Simulation summary

Calculations on Sc2Pd9Zn [P4/mmm] with r2SCAN meta-GGA yield a colour CIELAB (L*) of 81, a colour CIELAB (a*) of -5, a colour CIELAB (b*) of -8 and a colour CIELAB (C*) of 10.